Calculated properties

## Rb4HCl2Br (P2/m), -1% uniaxial strain along [100]
evGW@r2SCAN results
computed smallest valence-to-conduction band gap at the same k-point: 7.175 eV

## Lu2OSeF2 (R-3m)
RS-DDH+SOC results
computed smallest valence-to-conduction band gap at the same k-point: 4.132 eV